Simulation summary

Pd at the Σ9 (111)/(-1-15)[1-10] asymmetric tilt grain boundary in fcc Cu, substituting on the most open Cu site, one solute atom per 1.00 nm² by r²SCAN (remark: this method missed its lab check) -> segregation energy from a substitutional site in bulk Cu (negative if bound) -0.26 eV